First-principles data

We ran PBE0-D3(BJ)//ωB97X-D3(BJ) on an intermediate species in the vapor-phase ligand exchange of ZrF4 with TiCl4 producing ZrClF3 and TiCl3F (2S+1 = 1, both reactant-side and product-side bonds present) (remark: not checked against measurements) and found that its enthalpy at 298 K with respect to the infinitely separated reactants is -21.2 kJ/mol.

When Nb on Bi's site in BiSbTe3 (P2/m) (an ordered alloy, in the growth that favours it most, with chemical potentials relative to the elements of -1.31 eV for Nb and -0.41 eV for Bi) is calculated with r2SCAN+rVV10 with HSE06 band edges (remark: an unsure finite-size correction; not checked against measurements), the energy of formation for net charge +2 with the electron chemical potential at the VBM is 0.55 eV, the energy of formation for net charge +1 with the electron chemical potential at the VBM is 0.75 eV, the energy of formation for net charge 0 with the electron chemical potential at the VBM is 1.08 eV, the energy of formation for net charge -1 with the electron chemical potential at the VBM is 1.58 eV and the defect formation energy E^f for a mid-gap Fermi level is 1.05 eV.

We ran HSE06 at r2SCAN's lattice on the H-Ti pair (H_i–Ti_Hf) in ferroelectric orthorhombic hafnium dioxide (charge -3, C1 symmetry, local vibrational mode: the 2nd highest of 3) and found that its harmonic wavenumber is 1407 cm-1.

We ran RPBE//rev-vdW-DF2 on the SiH3SiH2–H bond-breaking step Si2H6* → SiH3SiH2* + H* on Si-terminated Mo3Si(110) with 3.7 PF3 nm⁻² preadsorbed (1.35 nm² of surface per periodic cell) (remark: not checked against measurements; the layer rearranges into a higher form than its reference, and a lower one may exist) and found that its ΔE_rxn (species adsorbed separately) is -0.24 eV.

We ran PBEsol ΔSCF on r2SCAN geometries on the H-Y pair (H_i–Y_Zr) in ordered Hf0.5Zr0.5O2 (Pc, no. 7) (polar orthorhombic phase, Hf and Zr in alternate (001) planes, charge -2, atom: Y with 7 O at 2.22 to 2.44 Å and 1 H at 2.39 Å, part of the defect) (remark: such values missed their lab check, which had only other elements) and found that its Y 3d binding energy minus that of yttrium substituting for hafnium in charge state -1 is 0.11 eV.

When a Sb atom (in ClHOSb; bonded to O and Cl, and to O of the surface) of the adsorbed product of the step O-SbCl2* + H2O → O-SbCl(OH)* + HCl (earlier: SbCl3 binds at O-H and loses Cl as HCl) on α-cristobalite SiO2(101) slab with single (Q3) silanols at a coverage of 4.9 nm⁻² (adsorption density 0.61 nm⁻²) is calculated with HSE06 ΔSCF on r2SCAN+rVV10 geometries (remark: its lab check passed, but had no case like this; its calibration, in a metal, may not carry over; the product may have lower forms; less sure, as electrons probably drifted into a level that the hole pulls down), the Sb 3d5/2 binding energy (referenced to the vacuum level of the adsorbate-free surface, calibrated to one measured line) is 536.92 eV.

We ran r2SCAN on r2SCAN+rVV10 geometries on a surface W atom (bonded to 10 W, and to N of the adsorbate; 0.1 Å above the adsorbate-free surface's top heavy atom; one of 4 alike) beside the adsorbed product of the step Ta(NMe2)5 → Ta(NMe2)4* + NMe2* on uncovered (110) face of tungsten (adsorption density 0.88 nm⁻²) (remark: the product may have lower forms) and found that its net Bader charge of the tungsten atom in the ground state is 0.14 e, its W Bader charge (core-hole state, incl. hole charge) is -0.47 e and its range (max − min) of W 4f7/2 shifts over like atoms in the initial-state approximation is 0.10 eV.

When the vacancy-C pair (v_Al–C_Al) in alpha-aluminium oxide (charge +2, spin 2, about C1 symmetry, nucleus: O with 4 Al at 1.87 to 1.99 Å, 9.97 Å from the atom with the most spin) is calculated with r2SCAN on HSE06 geometries (remark: the ground state is unsure; in a test radical the isotropic part was over 25% off the all-electron value), the ¹⁷O isotropic hyperfine coupling constant is -7.62 MHz and the ¹⁷O anisotropic HFCC A_aniso (A∥ = A_iso + 2A_aniso) is -6.08 MHz.